{"formula": "HgIn2GeP4", "sg": "P-42m", "xc": "PBEsol, with faces that a learned potential relaxed and DFT didn't", "formation energy of a 5 nm particle, from slabs that a learned potential relaxed and DFT didn't [eV per atom]": 0.088}
{"formula": "CdZnSn2N4 (010)", "sg": "Pc", "xc": "r2SCAN+rVV10", "ionization potential [eV]": 5.15}
{"formula": "Ga2Mo3O12", "sg": "Pbcn", "xc": "r2SCAN+U", "energy of formation [eV per atom]": -1.98}
{"formula": "BaGd7Sc7HfO16", "sg": "Cm", "xc": "r²SCAN", "remark": "the magnetic order is undecided", "net moment [μB per atom]": 0.22}
{"formula": "Cu11Mg2BeInSn5Te20", "sg": "I-4", "xc": "r²SCAN", "net moment [μB per atom]": 0.00}
{"formula": "TaMnSi4", "sg": "P4/mmm", "xc": "r²SCAN", "density [g/cm³]": 7.32, "energy above competing phases [meV/atom]": 91, "cohesive energy [eV/atom]": 5.23, "states at Fermi level [per eV per atom]": 0.27}
{"formula": "NaSr4Ni6Zn2Si", "sg": "P-3m1", "xc": "r2SCAN+rVV10", "mean surface energy of the equilibrium shape [J/m²]": 0.59, "share of the equilibrium shape on its main form of face [%]": 62, "flatness of the equilibrium shape": 3.07, "elongation of the equilibrium shape": 1, "formation energy of a 5 nm particle [eV per atom]": -0.073}
{"formula": "RbGdO2", "sg": "R-3m", "xc": "r²SCAN", "bulk modulus [GPa]": 83}